First-principles data

formula & space group & case & theory & remark & result & experiment \\
\hline
LiAgSn₂ & P-3m1, No. 164 & at a pressure of 2 GPa & GGA-PBE & - & density of states within about 0.2 eV of the Fermi level 0.380 states/eV per atom; mean Fermi velocity 9.868 10⁵ m/s & - \\
Rh & Fm-3m, No. 225 & - & GGA-PBE & - & density of states within about 0.2 eV of the Fermi level 1.363 states/eV per atom; mean Fermi velocity 5.887 10⁵ m/s; shear modulus (Hill average) 153.9 GPa; Young's modulus (Hill average) 385.3 GPa; elastic constant C11 412.9 GPa; elastic constant C12 181.1 GPa & shear modulus 147 GPa (fcc), Young's modulus 379 GPa (293 K, low reliability), C11 413 GPa (fcc, 300 K), C12 194 GPa (single crystal) \\
corundum-type Ti₂O₃ & R-3c, No. 167 & - & rVV10 & doubtful & density of states within about 0.2 eV of the Fermi level 0.446 states/eV per atom & - \\
Fe₂Co₂PtNi & P4mm, No. 99 & (001)-plane biaxial strain: +1.2% & GGA-PBE & doubtful: the k-mesh, or the interpolation on it, may be too coarse & density of states within about 0.2 eV of the Fermi level 0.714 states/eV per atom; spin polarisation near the Fermi level -54.55 % & - \\
TaZr₂N₃ & I4/mmm, No. 139 & uniaxially strained by +4.5% along [100], zero transverse strain & GGA-PBEsol & - & density of states within about 0.2 eV of the Fermi level 0.386 states/eV per atom; uniaxial stress, positive in tension 18.73 GPa & - \\
TiPdNi₂Si₄ & Pm, No. 6 & - & GGA-PBE & - & density of states within about 0.2 eV of the Fermi level 0.560 states/eV per atom & - \\
Ti₂Ru₄RhAl₃ & P4mm, No. 99 & (110)-plane biaxial strain: -1.5% & GGA-PBEsol & - & density of states within about 0.2 eV of the Fermi level 0.471 states/eV per atom; energy relative to the unstrained cell 8.882 meV/atom; mean in-plane stress, positive in tension -6.896 GPa & - \\
ordered Sn₀.₅Ge₀.₅ & P3m1, No. 156 & lattice fixed to that of InSn & r²SCAN & doubtful & density of states within about 0.2 eV of the Fermi level 0.482 states/eV per atom; mean Fermi velocity 8.817 10⁵ m/s & - \\
TaPtSe4 & P2/m & at 1 GPa & PBE+D3(BJ) & - & density of states within about 0.2 eV of the Fermi level 0.570 states/eV per atom & - \\
Sr₂NbTiO₆ & P4/mmm, No. 123 & at a pressure of 6 GPa & GGA-PBEsol & - & density of states within about 0.2 eV of the Fermi level 0.181 states/eV per atom & - \\
ScB₃N₄ & Imm2, No. 44 & - & rVV10 & - & density of states within about 0.2 eV of the Fermi level 0.116 states/eV per atom & - \\
BaSrPCl & P4/mmm, No. 123 & - & r²SCAN & - & density of states within about 0.2 eV of the Fermi level 0.058 states/eV per atom; shear modulus (Hill average) 24.43 GPa; Young's modulus (Hill average) 60.74 GPa; elastic constant C11 70.82 GPa; elastic constant C12 32.31 GPa; elastic constant C13 9.63 GPa & - \\
RuNi & R-3m, No. 166 & - & GGA-PBE & - & density of states within about 0.2 eV of the Fermi level 1.327 states/eV per atom; mean Fermi velocity 3.634 10⁵ m/s & - \\
ordered Sn₀.₁₂₅Ge₀.₈₇₅ & Amm2, No. 38 & - & GGA-PBE & - & density of states within about 0.2 eV of the Fermi level 0.044 states/eV per atom & - \\
GaAlNP & Pmm2, No. 25 & biaxially strained by +1% in the (010) plane, cell otherwise fixed & rVV10 & doubtful & density of states within about 0.2 eV of the Fermi level 0.031 states/eV per atom & - \\
cubic ReO3 & Pm-3m & +0.5% biaxial strain in the (110) plane & WC & doubtful & density of states within about 0.2 eV of the Fermi level 0.219 states/eV per atom & - \\